Calculated properties

| formula | symmetry | system | method | remark | E_surf [J/m2] |
|---|---|---|---|---|---|
| cubic AcSCl(110) surface | F-43m, #216 | t_film = 22.1 Å | r2SCAN meta-GGA | - | 0.51 |
| Ag3In | P63/mmc | (0001) surface, 9.5 Å film | r2SCAN+D3(BJ)+SOC | - | 1.09 |
| hexagonal MgRh₂(10-10) surface | P6₃/mmc, #194 | t_film = 8.8 Å | r2SCAN meta-GGA | - | 1.70 |
| tetragonal Cu₃In(100) surface | I4/mmm, #139 | t_film = 3.8 Å | HSE06 hybrid DFT | doubtful: it includes the strain energy of another functional's geometry | 1.10 |
| rhombohedral CdIn₄P₄Se(11-20) surface | R3m, #160 | t_film = 6.3 Å | DFT (PBEsol) | - | 0.65 |
| tetragonal Ti₄Fe(100) surface | I4/m, #87 | t_film = 14.1 Å | MACE-MPA-0 (machine-learned potential) | - | 2.18 |
| monoclinic Y₆PSe₃S₂(010) surface | C2/m, #12 | t_film = 17.7 Å | PET-OMat-S (machine-learned potential) | - | 0.79 |
| NbCuAl | I4mm | (110) surface, 12.2 Å film | PET-OMat-S (machine-learned potential) | - | 1.84 |
| trigonal Rh₂Pt₇(10-10) surface | P-31m, #162 | t_film = 8.2 Å | DFT (PBEsol) | - | 2.45 |
| monoclinic Ge₃SiC₄(010) surface | Cm, #8 | t_film = 6.5 Å | MACE-MPA-0 (machine-learned potential) | - | 0.50 |
| orthorhombic Au₂Ag₆Sb(010) surface | Immm, #71 | t_film = 17.4 Å | HISS | doubtful: it includes the strain energy of another functional's geometry | 0.87 |
| tetragonal Y₄TaN₅(110) surface | I4, #79 | t_film = 21.1 Å | r2SCAN+D3(BJ) | doubtful: it includes the strain energy of another functional's geometry | 2.18 |
| tetragonal Ga₂Al₃As₃Sb₂(100) surface | I-4m2, #119 | t_film = 4.2 Å | GAM | doubtful: it includes the strain energy of another functional's geometry | 0.36 |
| cubic MgInBi(110) surface | F-43m, #216 | t_film = 5.0 Å | WC | doubtful: it includes the strain energy of another functional's geometry | 0.57 |
| tetragonal MoP (molybdenum monophosphide) | I4₁md, #109 | (110) facet, t_film = 7.9 Å | HSE06 hybrid DFT | doubtful: it includes the strain energy of another functional's geometry | 2.23 |
| rhombohedral ScHfN₂(11-20) surface | R-3m, #166 | t_film = 6.3 Å | PET-OMat-S (machine-learned potential) | - | 2.49 |
| tetragonal Ni₂AuIn₂(100) surface | P4/mbm, #127 | t_film = 3.4 Å | DFT (PBEsol) | - | 1.45 |
| Y2NiAs2 | P63/mmc | (11-20) surface, 8.1 Å film | PET-OMat-S (machine-learned potential) | - | 1.27 |
| hexagonal Pd₂AuZn₆(10-10) surface | P-62m, #189 | t_film = 12.7 Å | r2SCAN meta-GGA | - | 1.23 |
| orthorhombic In₂AlAs₃(110) surface | Cmc2₁, #36 | t_film = 8.2 Å | optB88-vdW | doubtful: it includes the strain energy of another functional's geometry | 0.60 |
| Hf2ZrNi | P4/mmm | (110) surface, 8.9 Å film | DFT-LDA | doubtful: it includes the strain energy of another functional's geometry | 1.91 |
| tetragonal Y₄ZnAl₃(110) surface | P4/mmm, #123 | t_film = 10.0 Å | PET-OMAD-S (machine-learned potential) | - | 1.12 |
| orthorhombic InI₂ (indium(I) tetraiodoindate(III)) | Pnna, #52 | (001) facet, t_film = 5.5 Å | HSE06 hybrid DFT | - | 0.02 |
| SrLaAuGe | F-43m | (110) surface, 10.6 Å film | WC | doubtful: it includes the strain energy of another functional's geometry | 0.84 |
| trigonal In₂Ga₂AsSb₃(11-20) surface | P3m1, #156 | t_film = 8.8 Å | DFT (PBEsol) | - | 0.34 |
| cubic Pd₂P(111) surface | Fm-3m, #225 | t_film = 19.6 Å | BEEF-vdW | doubtful: it includes the strain energy of another functional's geometry | 0.77 |
| cubic VCrIrSi(110) surface | F-43m, #216 | t_film = 6.2 Å | r2SCAN meta-GGA | doubtful: it includes the strain energy of another functional's geometry | 1.98 |
| Ag2Zn3Ga2 | C2/m | (100) surface, 17.3 Å film | PET-OMat-S (machine-learned potential) | - | 0.72 |
| orthorhombic MoCoGe₄(010) surface | Pmc2₁, #26 | t_film = 16.1 Å | r2SCAN meta-GGA | doubtful: the cells may differ in a second way, such as a distortion that only some of them made, so their differences needn't come from the stated change | 1.92 |
| CdTe | Pnma | (100) surface, 14.1 Å film | SevenNet-0 (machine-learned potential) | - | 0.11 |
| Hf2N | Pnnm | (010) surface, 10.9 Å film | optB88-vdW | doubtful: it includes the strain energy of another functional's geometry | 2.69 |
| half-Heusler HfRhAs | F-43m | (110) surface, 12.7 Å film | DFT-LDA | doubtful: it includes the strain energy of another functional's geometry | 2.05 |